DFT results

crystal	space group	system	theory	remark	result
a free-standing (11-20) film of 10 cation layers cut from α (corundum, R-3c) Al2O3	-	indexed on a 4.8 × 4.8 × 13.0 Å cell, bare	r2SCAN+rVV10	not checked against measurements; the k-mesh can miss a band edge	electron affinity (from the bulk band edge, mean of both faces) 1.61 eV
intermediate species in the vapor-phase ligand exchange of TaF5 with BH3 producing TaHF4 and BH2F	-	total spin 0, having both the existing and the new bonds	PW6B95-D3(BJ)//ωB97X-D3(BJ)	not checked against measurements	enthalpy at 298 K relative to the separated reactants -63.0 kJ/mol
amorphous indium gallium zinc oxide with an atomic ratio of In:Ga:Zn = 4:1:1	-	O atom (neighbours Ga at 1.85 Å (which has 4 O), In at 2.16 Å (6 O), In at 2.16 Å (5 O); 2.09 Å from the defect) at an O vacancy (charge +2; the missing O was bonded to 2 In and 1 Ga; nearest metals In at 2.1 Å, In at 2.2 Å, Ga at 2.2 Å, In at 3.2 Å and In at 3.9 Å)	r²SCAN	not checked against measurements; a learned potential made the glass; without the cell's charged background, about 0.2 eV higher per unit of positive charge; with the core hole its sign may differ	initial-state O 1s binding-energy shift (relative to its element's mean in the defect-free film) 0.71 eV; initial-state O 1s binding-energy shift (relative to the same atom without the defect) 0.78 eV
extra hydrogen atom in an interstitial position near the (001) Si/SiO2 boundary (atomistic model 3)	-	within amorphous SiO2, 5.6 Å off interface 1, attached to 1 O in charge state q = +1, to 1 Si in charge state q = -1	r²SCAN	one site in one model; its depth differs with its charge; the same calculation in HSE06 missed its lab check	transition level above valence band of Si (+1/-1) 0.64 eV
Ge(100)-(2×1) surface with every surface dimer terminated by one Cl per atom	-	etch step (*Ge)2GeCl2 + Cl2(g) → (*Ge)GeCl3 + *GeCl (Cl2 breaking the Ge-Ge back bond; once the site has reacted with 1 Cl2), lateral cell area of 1.28 nm²	RPBE//r2SCAN+rVV10	not checked against measurements; includes the strain of a crowded layer	adsorption energy before reaction (negative if bound) 0.16 eV; reaction energy (from the separated reactants to the product) -1.13 eV
free-standing 2H-WSe2 monolayer containing P_Se next to V_Se in the opposite Se sublayer	-	-	r2SCAN+rVV10	-	most stable charge with Fermi level in mid gap -1 e
amorphous indium gallium zinc oxide with an atomic ratio of In:Ga:Zn = 1:3:2	-	O atom (bonded to 2 Ga and 1 Zn; 3.00 Å from the defect) at interstitial H (charge -1; as H on metal; nearest metals Ga at 1.5 Å, Zn at 2.5 Å, In at 2.5 Å, Ga at 3.0 Å and Zn at 3.4 Å)	r²SCAN	such values missed their lab check; a learned potential made the glass; usually not the lowest form at this charge	quadrupole coupling C_Q of ¹⁷O 4.84 MHz; field-gradient asymmetry η 0.75
tungsten disilicide	I4/mmm	C at an interstitial site (C(i))	LAK + defect scattering theory	not checked against measurements; only the initial slope, as a whole at.% may add far less; may not be converged with the cell's size; another form has nearly the same energy	residual resistivity in the dilute limit (averaged over directions) 63.9 μΩ cm per at.%
gas-phase dissociation Mo(allyl)(CO)2⁺ → Mo(allyl)(CO) + CO⁺	-	-	ωB97M-V//ωB97X-D3(BJ)	not checked against measurements; a ground state's spin is unsure	dissociation energy at 0 K 9.26 eV
one Pd atom on free-standing monolayer 1T-HfS2 with two S vacancies, one in each face and as close as they can be	-	-	HSE06+rVV10 on r2SCAN+rVV10 geometries	the same calculation in r2SCAN+rVV10 missed its lab check	binding energy (at its deepest site, against the free atom, positive if bound) 4.84 eV; energy relative to the free atom (at the transition state for passing through) -3.44 eV; energy relative to an adatom on the pristine sheet (at its deepest site) -1.58 eV; energy relative to an adatom on the pristine sheet (at the transition state for passing through) -0.18 eV
uncovered (110) face of molybdenum	-	surface Mo atom (bonded to H and 10 Mo, and to 2 C of the adsorbate; 0.2 Å above the adsorbate-free surface's top heavy atom) beside intact adsorbed (benzene)(1,3-cyclohexadiene)ruthenium, adsorbed at a surface density of 0.89 × 10¹⁴ per cm²	RPBE ΔSCF on r2SCAN+rVV10 geometries	its lab check passed, but had no case like this; partly dissociated, with a bond stretched by over 18%	core-level Mo 3d5/2 binding energy (from the Fermi level, calibrated to one measured line) 228.05 eV; core-level Mo 3d5/2 binding-energy shift (relative to the substrate's own line) 0.16 eV
Hf(OiPr)4 adsorbed on bare W(110)	-	molecular adsorption, coverage 0.67 nm⁻²	r2SCAN+rVV10	-	net Bader charge on the adsorbate -0.55 e; work function change on adsorption -1.55 eV
gas-phase ion-pair formation e⁻ + GeMe3(OCH2CF3) → GeMe3⁺ + OCH2CF3⁻ + e⁻	-	-	ωB97M-V//ωB97X-D3(BJ)	not checked against measurements	thermochemical threshold energy at 0 K 7.95 eV
amorphous indium gallium zinc oxide with an atomic ratio of In:Ga:Zn = 2:1:1	-	O atom (neighbours In at 2.07 Å (which has 5 O), In at 2.12 Å (6 O), In at 2.15 Å (6 O)), defect-free, melt-quenched sample 1, broadened by 1 eV, energy scale aligned to the experimental peak of ZnO	LAK with a full core hole on r2SCAN geometries	such values missed their lab check; a learned potential made the glass	peak energy of the O K-edge absorption (5th of 5 peaks) 545.7 eV
indium zinc oxide (amorphous, 1 In per 3 Zn)	-	Zn atom (bonded to 4 O; 3.88 Å from the defect) (the lower in coupling of 2 such) at an O vacancy (charge 0; the missing O was bonded to 1 In and 3 Zn; nearest metals Zn at 1.4 Å, Zn at 1.8 Å, In at 2.0 Å, Zn at 2.5 Å and Zn at 3.1 Å)	LAK on r2SCAN geometries	such values missed their lab check; a learned potential made the glass; the structure isn't a minimum in HSE06	quadrupole coupling C_Q of ⁶⁷Zn -22.3 MHz
NbNiB2	Pnma	r2SCAN structure, axes b < a < c	PBEsol + Boltzmann transport with a constant mean free path	the same calculation in r2SCAN missed its lab check; so anisotropic that a polycrystal's value can lie far from the mean	ordinary weak-field Hall coefficient at 295 K (negative if electron-like) (field along a) -11.3 ×10⁻¹⁰ m³/C; ordinary weak-field Hall coefficient at 295 K (negative if electron-like) (field along b) 3.46 ×10⁻¹⁰ m³/C; ordinary weak-field Hall coefficient at 295 K (negative if electron-like) (field along c) 0.682 ×10⁻¹⁰ m³/C; ordinary weak-field Hall coefficient at 295 K (negative if electron-like) (averaged over directions) -2.38 ×10⁻¹⁰ m³/C